DFT (r2SCAN) predicts that CaLaNiCu in Amm2 has a Ca 3d partial density of states at the Fermi level per eV per Ca atom of 0.48, a La 5d partial density of states at the Fermi level per eV per La atom of 1.20, a La 4f partial density of states at the Fermi level per eV per La atom of 0.10, a Ni 3d partial density of states at the Fermi level per eV per Ni atom of 0.36 and a Cu 3d partial density of states at the Fermi level per eV per Cu atom of 0.073. DFT (r2SCAN) gives Hf3ZrPt2 in P4mm a per-atom electron population of the occupied Hf(5d) states of 3.0, a DOS-weighted average of E − E_F over occupied Hf 5d states of -2.16 eV, a per-atom electron population of the occupied Zr(4d) states of 3.1, a DOS-weighted average of E − E_F over occupied Zr 4d states of -1.95 eV, a per-atom electron population of the occupied Pt(5d) states of 8.9 and a DOS-weighted average of E − E_F over occupied Pt 5d states of -4.11 eV. hybrid DFT (HSE06) gives Cu2MoS4 in P-42m a calculated smallest valence-to-conduction band separation at the same k-point of 2.30 eV and a calculated electronic band gap E_g with SOC included of 1.82 eV. r2SCAN shifted to the HSE06 gap with spin–orbit coupling predicts that Bi2MgTiO6 in P4mm has a n_o(589 nm) of 2.66 and an index of refraction along c at a wavelength of 589 nm of 2.37. DFT (r2SCAN) gives Sr2Cu3Ga5 in P-4m2 a free-carrier plasma energy without interband screening of 4.91 eV, a minimum unscreened plasma energy over polarizations of 2.37 eV, a first (lowest) plasmon energy of 12.53 eV, a localised surface plasmon Q factor (−ε_1/ε_2) for 633 nm light of 0.45, an α_s (opaque sample) of 35 % and a daylight transmittance of a 10 nm film of 21 %. DFT (r2SCAN) gives Sr3Bi9Ta7SiO36 in P1 an average volume per atom of 13.5 Å3/atom. r2SCAN+rVV10 predicts that PuHBrCl in R3m has an effective mass of conduction electrons within the a–b plane of 37 m_0. r2SCAN+rVV10 shifted to the HSE06 gap gives CsRbNaAs in P63mc a calculated absorption onset relative to the band gap of 0.27 eV, a photon energy at which the direct absorption coefficient reaches 10 μm⁻¹ of 1.93 eV, a direct-transition absorption coefficient α(589 nm) of 30 per μm and a η_max of an ideal 0.5 μm thick solar cell (direct transitions only) of 21.6 %. DFT (r2SCAN) gives La4NiIr in C2/m (remark: metallic, and in good metals electrons carry most of the heat) a K/μ of 2.18, a longitudinal sound velocity of 2.37 km s⁻¹, a sound velocity v_T (shear mode) of 1.27 km s⁻¹, a mean sound speed of 1.42 km s⁻¹, a characteristic Debye temperature Θ of 132 K and an amorphous limit of the lattice thermal conductivity of 0.27 W/m-K. DFT (r2SCAN) gives BaAg3In4 in P4/mmm a Ba 5d partial density of states at the Fermi level per eV per Ba atom of 0.58, an Ag 4d partial density of states at the Fermi level per eV per Ag atom of 0.052, an In 5s partial density of states at the Fermi level per eV per In atom of 0.073 and an In 5p partial density of states at the Fermi level per eV per In atom of 0.49. DFT (r2SCAN) predicts that BaPd3Ge in Imma has an average volume per atom of 21.8 Å3/atom. r2SCAN+rVV10 predicts that Rb2NaCeAt6 in Fm-3m has a μ_0M_s of 0.023 T. DFT (r2SCAN) predicts that NbMn4Zn in F-43m has a N(E_F) of 0.53 per eV per atom. DFT (r2SCAN) predicts that InGa14Sn in Amm2 has a calculated electronic band gap of 0.00 eV. DFT (r2SCAN) gives La2Y2Ge2O in I4/mmm an E_form of -1.60 eV per atom. DFT (r2SCAN) gives La2Cu3Ga5 in Ibam an interband part of Im ε(ω) at a photon energy of 3 eV of 12 and an interband part of Im ε(ω) at a photon energy of 5 eV of 8.0. hybrid DFT (HSE06) gives CoGa2S4 in I-42m a calculated electronic band gap of 3.10 eV. DFT (r2SCAN) gives VRh5Zn2 in I4/mmm a shear modulus G of 112 GPa, a Young's modulus of 289 GPa, a Poisson ratio of 0.29, a density of 10.8 g/cm^3, an incompressibility K of 228 GPa and a universal anisotropy factor A_U of 0.83. r2SCAN+rVV10 predicts that K3NaAg2P2 in Pm has an energy offset between the first and second valence bands of 0.15 eV. DFT (r2SCAN) gives SrCaPdO3 in Imm2 a density of 5.54 g/cm^3. r2SCAN shifted to the HSE06 gap predicts that BiB3S6 in P1 has a static refractive index n(0) of 2.83, an electronic part of the relative permittivity (ε_el) of 8.04, a refractive index at 589 nm of 3.31, a Δn(λ → ∞) of 0.196, a birefringence (λ = 589 nm) of 0.610 and a photon energy at which the direct absorption coefficient reaches 1 μm⁻¹ of 2.06 eV. DFT (r2SCAN) predicts that SrCu2O2 in I41/amd has a per-atom electron population of the occupied Cu(3d) states of 9.6, an occupied Cu 3d band centre relative to the VBM of -1.78 eV, a per-atom electron population of the occupied O(2p) states of 5.3 and an occupied O 2p band centre relative to the VBM of -4.12 eV. DFT (r2SCAN) gives TaWIr2 in Pmmm an interband part of Im ε(ω) at a photon energy of 0.5 eV of 20, an interband part of Im ε(ω) at a photon energy of 0.75 eV of 16, an interband part of Im ε(ω) at a photon energy of 1 eV of 12, an interband part of Im ε(ω) at a photon energy of 1.25 eV of 9.4, an interband part of Im ε(ω) at a photon energy of 1.5 eV of 13 and an interband part of Im ε(ω) at a photon energy of 2 eV of 22. DFT (r2SCAN) gives Fe3Ir in Pmmn an elastic stiffness constant C11 of 360 GPa, an elastic stiffness constant C12 of 76.3 GPa, an elastic stiffness constant C13 of 83.7 GPa, an elastic stiffness constant C22 of 360 GPa, an elastic stiffness constant C23 of 151 GPa and an elastic stiffness constant C33 of 340 GPa.